Calculated properties

| crystal | symmetry | case | theory | result |
|---|---|---|---|---|
| rhombohedral B2Mo | - | Fe atom occupying a Mo lattice site, 1 of 8 replaced | HSE06 | substitutional energy 3.18 eV |
| monoclinic ClCuIn2Se3(010) surface | Cm | d_slab = 6.1 Å | PBEsol | ionization potential (IP) 5.40 eV |
| TaFeAs | Pnma | Sc substituting for Ta, 1 in 8 | HSE06 | substitutional energy -1.31 eV |
| hexagonal In3Sb3Sc10 | P-62m | Ti atom occupying a Sc lattice site (next to 3 In, 3 Sb and 2 Sc), 1 of 20 replaced | PBEsol+DMFT | largest paramagnetic-state d-shell local moment at long times 0.618 μ_B; maximum instantaneous local moment of a d shell 1.759 μ_B |
| tetragonal CuMoTi2 | P4/mmm | Mn atom occupying a Ti lattice site, 1 of 16 replaced | PBEsol | substitutional energy 0.77 eV |
| monoclinic AuBr4Na5 | C2/m | - | SOGGA | m_h* (harmonic average over directions) 1.332 m₀ |
| monoclinic Ag2Ga2STe3 | C2 | - | r2SCAN | m_h* (harmonic average over directions) 0.221 m₀; Hill-averaged shear modulus G_H 18.00 GPa; aggregate Young's modulus Y (VRH) 48.19 GPa; ν_VRH 0.338; aggregate compressional wave velocity V_P 3.599 km/s; aggregate shear-wave velocity V_S 1.779 km/s |
| tetragonal PtRh4(100) surface | I4/m | d_slab = 9.0 Å | PBEsol | work function 4.93 eV |